Crystal	Space group	Functional	Remark	Result
cubic manganese hexafluorozirconate	Fm3̄m	r²SCAN	without LO-TO splitting	ω_max(Γ) 640 1/cm
BaSrRuCdO₆	Cm	v2-sregTM	-	average DOS within approximately ±0.4 eV of the Fermi level 0.361 states/eV per atom; degree of spin polarisation around EF 95.12 %; largest local spin magnetic moment μ_spin 1.324 μB